r2SCAN run on Ti₃NbC₄ in Pmmm finished: electron-phonon coupling constant λ = 0.419, electrons' mean free path at 300 K = 8.271 nm